First-principles data

compound & symmetry & theory & result & experimental value \\
\hline
Rb2BeO2 & P2_1/c & r²SCAN & ρ 3.88 g/cc; cohesive energy 4.13 eV per atom & - \\
Li4BrCl3 & Pm-3m & r²SCAN & ρ 2.50 g/cc; formation energy ΔE_cp relative to the most competing phases 14 meV atom⁻¹ & - \\
TaWSi4 & P6_422 & r²SCAN & ρ 9.54 g/cc; formation energy ΔE_cp relative to the most competing phases 42 meV atom⁻¹; cohesive energy 6.11 eV per atom; total DOS at the Fermi energy 0.22 per eV per atom & - \\
SrLaAl4 & P6/mmm & r²SCAN & ρ 3.42 g/cc; formation energy ΔE_cp relative to the most competing phases 22 meV atom⁻¹; cohesive energy 3.75 eV per atom; total DOS at the Fermi energy 0.35 per eV per atom & - \\
LiCu4Cl5 & I-4 & r2SCAN+rVV10 & ρ 3.82 g/cc; formation energy ΔE_cp relative to the most competing phases 51 meV atom⁻¹; cohesive energy 3.35 eV per atom & - \\
LiInSiO4 olivine & - & r2SCAN+rVV10 & ρ 4.65 g/cc; formation energy ΔE_cp relative to the most competing phases -11 meV atom⁻¹; cohesive energy 5.47 eV per atom & - \\
Cu8Sn2S9 & P1 & r²SCAN & ρ 4.88 g/cc; formation energy ΔE_cp relative to the most competing phases 30 meV atom⁻¹; cohesive energy 3.75 eV per atom; total DOS at the Fermi energy 0.45 per eV per atom & - \\
Cd3(OH)6·2H2O & C2/m & r2SCAN+D4 & ρ 4.17 g/cc & - \\
Be3Te2Cl2 & I-42d & r2SCAN+rVV10 & ρ 3.70 g/cc; formation energy ΔE_cp relative to the most competing phases 55 meV atom⁻¹; cohesive energy 3.70 eV per atom & - \\
α-WB & I41/amd & r²SCAN & ρ 15.63 g/cc; formation energy ΔE_cp relative to the most competing phases -62 meV atom⁻¹; cohesive energy 7.46 eV per atom; total DOS at the Fermi energy 0.28 per eV per atom & density = 16 g/cm³ (δ, tetragonal), cohesive energy = 7.73 eV per atom (tetragonal, atomization energy from thermochemical data at 298 K) \\
Cs8Sb2O9 & P-1 & GGA-PBE & ρ 4.48 g/cc; formation energy ΔE_cp relative to the most competing phases 10 meV atom⁻¹; cohesive energy 3.51 eV per atom & - \\
GdCoP2 & P4/nmm & r²SCAN & ρ 6.91 g/cc; formation energy ΔE_cp relative to the most competing phases 72 meV atom⁻¹; cohesive energy 4.96 eV per atom; total DOS at the Fermi energy 0.30 per eV per atom & - \\